Simulation summary

Crystal  Case  Theory  Remark  Ionization energy of occupied level 37, counted from the highest, degenerate levels grouped [eV]
gaseous Ni(EtCp)(OH)  name: (ethylcyclopentadienyl)(hydroxo)nickel  G0W0@ωB97X-D3(BJ)//ωB97X-D3(BJ)  not checked against measurements  28.9